Computed values

compound; symmetry; functional; V/N [Å³/atom]
AlCr4Si; P4/mmm, tetragonal; r²SCAN; 12.6